* RbRh$_{2}$F$_{6}$ [No. 227]: PBEsol density 4.72 g/cm³, states at Fermi level 0.32 per eV per atom
* Zr2Mn3Si [P63/mmc]: r2SCAN density 6.39 g/cm³, cohesive energy 4.69 eV/atom, states at Fermi level 0.623 per eV per atom
* WO$_{2}$ [No. 194]: AFQMC on cohesion (against r2SCAN+rVV10) correction by AFQMC to the cohesive energy -0.07 eV per atom
* ordered Ba$_{0.5}$Ca$_{0.5}$AuAs [No. 58]: r2SCAN+rVV10 density 8.10 g/cm³, energy above competing phases 41 meV/atom, cohesive energy 4.03 eV/atom, states at Fermi level 0.03 per eV per atom
* Bi$_{2}$Se$_{3}$ [No. 167]: r2SCAN+D4 energy of formation -0.4 eV/atom; vs expt.: Bi2Se3 (R-3m): formation enthalpy = -140.2 kJ/mol, or -0.2906 eV/atom (298 K)
* BiV$_{3}$O$_{6}$ [No. 19]: r2SCAN+U+rVV10 calculated band gap 1.2 eV
* AlVBO$_{4}$ [No. 62], u: 4.0, double counting: following, bands: r2scan, kelvin: 600: r2SCAN+DMFT at 600 K with U = 4 eV, paramagnetic paramagnet's gap by DMFT 3.7 eV, paramagnet's largest lasting local moment along one axis by DMFT 2.95 μB, largest instantaneous local moment along one axis by DMFT 3.02 μB
* CuF$_{2}$·2H$_{2}$O [No. 33]: r2SCAN bulk modulus 26 GPa